Crystal; Space group; System; Theory; Remark; Activation energy for W-vacancy-mediated diffusion at equilibrium under W-rich conditions, referenced to the most stable site [eV]; Equilibrium activation energy Q for diffusion via W vacancies in the C-rich limit, measured from its lowest-energy site [eV]
ditungsten carbide; P-31m, #162; V impurity, chemical potentials bounded by the elemental phases or spontaneous vacancy formation, competing compounds not considered; r²SCAN; this method missed its lab check; 4.00; 3.96